[r2SCAN+rVV10] bare Ru(0001) slab, reaction HfCpCl3 → C5H4Cl3Hf* + H* (by C-H scission; HfCpCl3 = trichloro(cyclopentadienyl)hafnium) at a full inhibitor layer of butanethiol (bound by BuSH → C4H9S* + ½ H2; 5.7 per nm²), less one molecule per cell,, 1.57 nm² cell (remark: an unconfirmed saddle): Bader charge of the reacting Ru atom at the transition state = 0.10 e, Bader charge of the reacting C atom at the transition state = -0.21 e, Bader charge of the reacting H atom at the transition state = -0.01 e